Hf<sub>2</sub>TiO<sub>6</sub> (space group P4<sub>2</sub>/mnm) by r2SCAN -> hafnium 5d occupation number per atom 1.6, centroid of the occupied Hf 5d PDOS (E<sub>VBM</sub> = 0) -3.53 eV, titanium 3d occupation number per atom 1.9, centroid of the occupied Ti 3d PDOS (E<sub>VBM</sub> = 0) -3.49 eV, oxygen 2p occupation number per atom 4.9, centroid of the occupied O 2p PDOS (E<sub>VBM</sub> = 0) -2.53 eV
V<sub>2</sub>WCr (space group Fm-3m) by r2SCAN -> real part of the relative permittivity at 633 nm 4.3, ε″(633 nm) 29
Fr<sub>2</sub>NbOF<sub>5</sub> (space group I4mm) by r2SCAN -> DOS effective mass m<sub>d</sub>* of the conduction band 21 m0, electron effective density of states (Nc) at room temperature 2.5e+21 cm⁻³, energy difference between the first and second conduction bands 0.81 eV, effective mass of holes 34 m0, m*<sub>DOS</sub>,h 29 m0, N<sub>v</sub> at room temperature 3.9e+21 cm⁻³
C12H16CdK2N12O16 (space group C2/m) by r²SCAN+rVV10 -> C<sub>44</sub> 4.7 GPa, C<sub>55</sub> 27.5 GPa, C<sub>66</sub> 9.3 GPa, C<sub>15</sub> 21.5 GPa, C<sub>25</sub> 12.0 GPa, C<sub>35</sub> 11.6 GPa
La6Sb3P2Te (space group C2/m) by r²SCAN+rVV10 -> N_5d(E<sub>F</sub>) of La in states/(eV·La atom) 0.33, N_4f(E<sub>F</sub>) of La in states/(eV·La atom) 0.040, N_5s(E<sub>F</sub>) of Sb in states/(eV·Sb atom) 0.001, N_5p(E<sub>F</sub>) of Sb in states/(eV·Sb atom) 0.068, N_3p(E<sub>F</sub>) of P in states/(eV·P atom) 0.046, N_5s(E<sub>F</sub>) of Te in states/(eV·Te atom) 0.001
Y<sub>2</sub>CuZn<sub>7</sub> (space group P-4m2) by r2SCAN (remark: metallic, and in good metals electrons carry most of the heat) -> B/G 3.85, compressional wave velocity 4.22 km s⁻¹, shear-wave speed c<sub>s</sub> 1.85 km s⁻¹, mean sound velocity v<sub>m</sub> 2.09 km s⁻¹, Θ<sub>D</sub> 240 K, κ<sub>ph</sub>,min 0.66 W/(m K)
AgCu5Cl12 (space group P-1) by r²SCAN+rVV10 -> calculated bandgap energy 0.35 eV
CaHfTiIr2 (space group I-4m2) by r2SCAN (remark: metallic, and in good metals electrons carry most of the heat) -> B/G 4.16, compressional wave velocity 4.09 km s⁻¹, shear-wave speed c<sub>s</sub> 1.75 km s⁻¹, mean sound velocity v<sub>m</sub> 1.97 km s⁻¹, Θ<sub>D</sub> 214 K, κ<sub>ph</sub>,min 0.56 W/(m K)
Ag<sub>2</sub>SnTe<sub>2</sub> (space group C2/c) by r²SCAN+rVV10 -> splitting of the top two valence bands 0.24 eV
Sr<sub>2</sub>Ir<sub>2</sub>CuSi<sub>3</sub> (space group Amm2) by r2SCAN -> Fermi-level density of states g(E<sub>F</sub>) in the presence of SOC 0.42 per eV per atom
Ca<sub>6</sub>GaN<sub>5</sub> (space group P6<sub>3</sub>/mcm) by r²SCAN shifted to the HSE06 gap -> calculated onset–gap separation (E<sub>onset</sub> − E<sub>gap</sub>) 0.50 eV, absorption threshold for vertical transitions at α = 10 μm⁻¹ 2.95 eV, direct-transition absorption coefficient α(589 nm) 0.27 per μm, ideal solar cell efficiency for a 0.5 μm thick absorber with direct absorption only 14.3 %
CaLuAl3O7 (space group P21) by HSE06 -> calculated bandgap energy 5.80 eV
LiPbP<sub>3</sub>O<sub>9</sub> (space group P-1) by HSE06 -> calculated bandgap energy 6.11 eV
Na3Li2I3Br2 (space group I4/mmm) by r²SCAN shifted to the HSE06 gap + SOC -> absorption threshold for vertical transitions at α = 1 μm⁻¹ 4.47 eV, calculated onset–gap separation (E<sub>onset</sub> − E<sub>gap</sub>) 0.06 eV, absorption threshold for vertical transitions at α = 10 μm⁻¹ 5.65 eV, direct-transition absorption coefficient α(589 nm) 0.00 per μm, ideal solar cell efficiency for a 0.5 μm thick absorber with direct absorption only 0.0 %
Mn<sub>4</sub>Se<sub>3</sub>S<sub>2</sub> (space group C2/m) by r2SCAN -> net spin moment 0.00 μB per atom
V<sub>12</sub>MoRu<sub>3</sub> (space group P4/mmm) by r2SCAN -> plasma energy ħω_p 5.22 eV, Fermi-surface rms average of v<sub>F</sub> 4.65 ×10⁵ m/s, figure of merit ρ<sub>0λ</sub> 9.41 ×10⁻¹⁶ Ω m², minimum plasma frequency 4.67 eV, max. plasma freq. 5.47 eV, best-axis ρλ 8.52 ×10⁻¹⁶ Ω m²